{"compound": "monoclinic RhTeBr", "space_group": "C2/m", "system": "free-standing 2D crystal, 1 layer", "method": "HISS+SOC", "EA [eV]": 4.1}